## Sn$_{3}$Zr$_{5}$ (P6$_{3}$/mcm), substitutional cadmium on the tin site (Cd$_\text{Sn}$), sublattice concentration 1/12
r²SCAN results
substitution energy: 1.57 eV

## Y4PtGa12 (Im-3m), Sn substituting for Ga (12-fold site), 1 in 24
r²SCAN results
remark: doubtful
substitution energy: 0.70 eV

## Zn$_{4}$Sc$_{2}$YMg (10$\bar{1}$0) surface (R$\bar{3}$m), d$_{slab}$ = 4.1 Å
GGA-PBEsol results
surface energy: 1.36 J/m²

## GaV$_{2}$C MAX phase, substitutional niobium on the gallium site (Nb$_\text{Ga}$), sublattice concentration 1/8
MACE-MPA-0 (machine-learned potential) results
substitution energy: 0.94 eV

## CoIrNb (10$\bar{1}$0) surface (P6$_{3}$/mmc), d$_{slab}$ = 10.9 Å
DFT-LDA results
surface energy: 3.10 J/m²

## In$_{3}$AuYb$_{3}$Ge$_{2}$ (10$\bar{1}$0) surface (P$\bar{6}$2m), d$_{slab}$ = 12.6 Å
r²SCAN results
remark: doubtful
density of states within about 0.2 eV of the Fermi level: 3.683 states/eV per atom

## PdTa$_{4}$ (Fmmm)
PET-OMat-S (machine-learned potential) results
energy of formation: -0.14 eV per atom

## ordered CaZn$_{2}$In$_{0.5}$Ga$_{1.5}$ (C222), substitutional lithium on the zinc site (Li$_\text{Zn}$) (site 1 of 3), sublattice concentration 1/12
optB88-vdW results
remark: doubtful: it includes the strain energy of another functional's geometry
substitution energy: -0.06 eV

## ordered RbAlSe$_{0.5}$S$_{1.5}$ (Pm)
N12-SX results
computed band gap: 4.12 eV

## CdHgZnTe3 (P3m1), Cu substituting for Cd (site 2 of 2), 1 in 8
HSE results
computed widest gap near the Fermi level: 0.889 eV
computed gap between filled and empty levels: 0.000 eV

## ScSbSe$_{3}$ (Cm)
rVV10 results
bulk modulus: 39 GPa

## Mg2CrAl3S8 (R-3m), neutral Mg vacancy, 28-atom cell
TM results
net spin moment of the cell: 4 μB
largest spin moment on one atom: 2.850 μB

## Pt$_{3}$MnO$_{8}$ (R$\bar{3}$m)
HSE results
remark: not the ground state
computed band gap: 2.57 eV

## Ga$_{3}$Cu$_{3}$Rh (0001) surface (P6$_{3}$/m), d$_{slab}$ = 8.2 Å
GGA-PBEsol results
work function: 4.70 eV

## HgIr$_{2}$O$_{6}$ (P$\bar{3}$1m), neutral interstitial iridium (Ir$_\text{i}$), 27-atom supercell, referenced to the pure elements
MACE-MPA-0 (machine-learned potential) results
defect formation energy: 0.17 eV

## Ba$_{3}$Ge$_{4}$ (Immm)
optB88-vdW results
density of states within about 0.2 eV of the Fermi level: 0.539 states/eV per atom

## ordered CaZn$_{0.5}$Cd$_{0.5}$As$_{0.25}$P$_{0.75}$ (Pm)
r²SCAN results
mean electron mass: 0.36 electron masses

## BaOsF6 (R-3m)
HLE16 results
largest spin moment on one atom: 1.697 μB

## IrBaO$_{5}$ (P$\bar{1}$)
MACE-MPA-0 (machine-learned potential) results
shear modulus (Hill average): 15.90 GPa
Young's modulus (Hill average): 41.71 GPa
Poisson's ratio (Hill average): 0.311
longitudinal speed of sound in a polycrystal: 3.035 km/s
transverse speed of sound in a polycrystal: 1.589 km/s
elastic Debye temperature: 212.6 K

## Ca2RhN2 (I4/mmm), (001) surface, 6.1 Å film
GGA-PBEsol results
work function: 2.58 eV

## NiPd$_{3}$Co$_{2}$ (P1)
HSE results
net moment: 1.02 μB per atom

## Fe$_{2}$P (Pnma)
GGA-PBEsol results
energy of formation: -0.60 eV per atom
lab value: Fe2P (P-62m): formation enthalpy = -39 kcal/mol (298 K)

## BaScV2O8 (P-3m1), neutral Sc-on-V antisite, 36-atom cell
GGA-PBEsol results
density of states within about 0.4 eV of the Fermi level: 0.597 states/eV per atom
spin polarisation near the Fermi level: -45.38 %
net spin moment of the cell: 4.957 μB
largest spin moment on one atom: 1.025 μB

## Ga$_{4}$Ca (100) surface (I4/mmm), d$_{slab}$ = 13.0 Å
r²SCAN results
density of states within about 0.2 eV of the Fermi level: 0.274 states/eV per atom